First-principles data

## rhombohedral PtP in R$\bar{3}$m, No. 166, ε$_{biax}$ = -4.5% in the (0001) plane
TASK results
density of states within about 0.2 eV of the Fermi energy: 0.398 states/eV per atom
mean carrier speed at the Fermi energy: 7.768 10⁵ m/s